Within LDA, BaSrH3I in No. 12 (remark: doubtful) is found to have an electron effective mass m* of 0.42 m₀.
BaTlO6I in P312 was studied in HSE06, where its cell volume per atom equals 16.7 Å3/atom.
Zr3MoRu2 in P4/mmm was studied in HSE06, where its E_f equals -0.54 eV per atom.
Within r2SCAN, WTaMoRu in No. 99 (on the lattice of TiTaMoRu) is found to have a mean NN distance of 2.697 Å and a mean distance d_avg of the 8 nearest atoms from the W site of 2.724 Å.
Cs2MoOF5 in No. 107 (-2.4% biaxial strain in the (001) plane) was studied in HSE06, where its largest atomic spin magnetic moment equals 0.534 μB, its E_strained − E_unstrained equals 1.748 meV/atom and its average in-plane stress (σxx + σyy)/2 (tensile > 0) equals -0.537 GPa.
Experimentally, Cu2ZnSnSe4 (I-4) has a formation enthalpy of -391.91 kJ/mol (298 K, calorimetry from elements). Within TM, kesterite-type copper zinc tin selenide (remark: doubtful: it includes the strain energy of another functional's geometry) is found to have an E_f of -0.31 eV per atom.
Within SevenNet-l3i5 (machine-learned potential), CaAuP in No. 194 is found to have a lowest zone-center optical phonon frequency (negative if imaginary) of 48.19 1/cm.
Within r2SCAN, SnGeSi6 in No. 111 (+1.2% biaxial strain in the (001) plane) is found to have a cell volume per atom of 22.4 Å3/atom.
Within r2SCAN, NbZrCu2 in P4mm (remark: without LO-TO splitting) is found to have a highest Γ-point phonon frequency of 239 1/cm.
In the lab, unstrained Ti (α, hcp, P63/mmc) shows a resistivity of 42 μΩ cm (293 K). Within r2SCAN, α-titanium in No. 194 (+2% uniaxial strain along [0001]) is found to have a resistivity ρ at 300 K of 44.8 μΩ-cm.
BeAg2GeTe3Se in No. 1 was studied in SCAN, where its calculated minimum vertical band gap equals 0.686 eV.
Within r2SCAN, Sn4SiGe5 in No. 8 is found to have a calculated density of 5.313 g/cm^3, a mean NN distance of 2.527 Å, a unit-cell parameter a of 21.96 Å, a b lattice parameter of 4.246 Å, a cell length c of 6.029 Å and an angle β between the conventional lattice vectors a and c of 105.7 deg.
Within rVV10, YZnNS in No. 166 is found to have an E_f of -0.97 eV per atom.
Ta5Ru in No. 12 (-3% uniaxial strain along [010]) was studied in r2SCAN, where its unit-cell parameter a equals 10.44 Å, its b lattice parameter equals 3.146 Å, its cell length c equals 6.570 Å, its calculated density equals 16.38 g/cm^3, its mean NN distance equals 2.769 Å and its smallest first-neighbour distance of tantalum equals 2.760 Å.
Within HISS, AgHfVO5 in No. 15 is found to have a calculated band gap of 4.33 eV.
BaCa4Cd in No. 123 (-1.5% biaxial strain in the (001) plane) was studied in r2SCAN, where its strain component in the direction normal to (001) equals 2.013 %.